a rearranged form of fluorinated β-Ga2O3(010), with terminal F and bridging F, after replacing 4.4 O per nm² by 2 F each (1.37 nm² cell) was studied in r2SCAN+rVV10 (remark: a rebuilt layer, which a real surface needn't reach; from a provisional projection), where its mean ICOHP per F–Ga bond, added F with 2 Ga neighbours equals -4.44 eV and its average F–Ga ICOBI of added F atoms coordinated to 2 Ga equals 0.38.
Within r2SCAN+rVV10, GaN(0001) with 75% of the surface Ga atoms terminated by OH and 25% by H2O, after replacement of 2.9 OH/nm² with F (1.05 nm² cell) (remark: from a provisional projection; the polar slab has an unscreened field; the starting surface has a lower form) is found to have a mean ICOHP per F–Ga bond, added F with 1 Ga neighbours of -6.66 eV and an average F–Ga ICOBI of added F atoms coordinated to 1 Ga of 0.60.